formula, system, theory, remark, calculated energy gap (counting any defect levels) [eV]
"gadolinium-doped HfO2, monoclinic P21/c polymorph, 6.25% cation-site substitution, 1.56% of O sites vacant as compensation", "stress-free, Hf30Gd2O63 SQS supercell, one configuration", HSE06, not checked against measurements; 4f levels left out, 5.49